Simulation summary

Within HSE06, Mo$_2$WPt$_6$Ni$_3$ [Cmmm, #65] is found to have a near-Fermi-level density of states (DOS, window half-width ≈ 0.4 eV) of 0.771 states/eV per atom.

The (11-20) surface of SrAuAs [P-6m2] (4.4 Å film) was studied in HSE06, where its ionization energy equals 3.78 eV.

A neutral Tl-on-Bi antisite (site 2 of 3) in Cs4TlBi3 [Pmm2] (32-atom cell) was studied in r2SCAN+SOC, where its near-Fermi-level density of states (DOS, window half-width ≈ 0.4 eV) equals 0.449 states/eV per atom.

Cl incorporated on the O sublattice (site 6 of 6) in BaV$_3$O$_8$ [P2$_1$/m, #11] (6.25% Cl substitution) was studied in HSE06, where its unit-cell parameter a equals 7.530 Å, its lattice constant b equals 5.594 Å, its c-axis length equals 8.602 Å, its average distance from the impurity site to the 2 nearest atoms equals 2.492 Å and its relative variation of the volume per atom equals 7.162 %.

P incorporated on the As sublattice (4-fold site) in Ca$_2$MgRh$_4$As$_3$ [P$\bar{4}$m2, #115] (1 of 12 replaced) was studied in PBEsol (remark: doubtful: the cell isn't fully relaxed), where its ΔE$_{sub}$ equals -0.61 eV.

ScZn2 [P63/mmc] was studied in HSE06 (remark: doubtful: it includes the strain energy of another functional's geometry), where its enthalpy of formation equals -0.35 eV atom⁻¹.

Within r2SCAN+D3(BJ), Hf$_2$TiTe$_6$ [C2/m, #12] is found to have a mean layer spacing of 6.936 Å.

Within LDA, the (11-20) surface of CaPtAs [P-6m2] (6.3 Å film) is found to have a work function φ of 4.33 eV.

In$_3$As$_2$Sb [Cmc2$_1$, #36] was studied in r2SCAN+D3(BJ), where its V/N equals 30.2 Å^3/atom.

Within MACE-MPA-0 (machine-learned potential), NbRh$_8$ [I4/mmm, #139] is found to have a V/N of 14.5 Å^3/atom.

Within HSE06, the (010) surface of CsLiCdO2 [P-1] (11.2 Å film) is found to have an ionization energy of 4.30 eV.

Within SevenNet-l3i5 (machine-learned potential), a (1 0 1) slab of MgTa$_4$Rh$_5$ [P4/mmm, #123] (11.4 Å thick film) is found to have an E$_{surf}$ of 1.62 J m-2.

Within MS1, the (110) surface of MgSc2Fe [P4/mmm] (11.0 Å film) is found to have a work function φ of 3.59 eV.

A (1 1 0) slab of CaAg$_2$TeSe$_4$ [Imma, #74] (14.1 Å thick film) was studied in LDA, where its work function φ equals 5.00 eV.

Within MS-PBEl, the (001) surface of UTcC2 [Pnma] (16.4 Å film) is found to have a near-Fermi-level density of states (DOS, window half-width ≈ 0.2 eV) of 1.329 states/eV per atom.

Within PBEsol, AISe [C2/m, #12] is found to have a near-Fermi-level density of states (DOS, window half-width ≈ 0.4 eV) of 0.361 states/eV per atom.